compound  symmetry  case  method  result
BaPdV2O8  P-3  -  r2SCAN meta-GGA  maximum phonon frequency 954 cm-1; highest Γ-point LO phonon wavenumber 954 cm-1; first moment of the normalized phonon density of states 391 cm-1; Debye temperature θ$_{D}$ from the average phonon frequency 751 K; largest gap in the vibrational density of states (VDOS) 186 cm-1; vibrational zero-point energy 72.8 meV/atom
Cs$_{2}$Pd$_{3}$S$_{4}$  Fmmm, orthorhombic  -  r²SCAN+rVV10  cesium phonon band centre 59 cm-1; palladium phonon band centre 151 cm-1; sulfur phonon band centre 254 cm-1
Cs3Mo2Br9  P63/mmc  -  r²SCAN+U+rVV10  maximum phonon frequency 254 cm-1; highest Γ-point LO phonon wavenumber 253 cm-1; first moment of the normalized phonon density of states 104 cm-1; Debye temperature θ$_{D}$ from the average phonon frequency 200 K; largest gap in the vibrational density of states (VDOS) 43 cm-1; vibrational zero-point energy 19.4 meV/atom
Sr$_{2}$CaP$_{2}$  Cmc2$_{1}$, orthorhombic  calculated at 600 K  r²SCAN+rVV10  median free path ℓ of the phonons that carry heat 19 nm; median heat-carrier speed 2.5 km/s; median phonon lifetime (heat-carrying modes) 6.2 ps